First-principles data

compound	symmetry	method	mean Bader basin volume (K) [Å³]	mean Bader basin volume (Pt) [Å³]	mean Bader basin volume (S) [Å³]
KPt2S3	R-3m	DFT-r2SCAN	22.5	20.0	25.4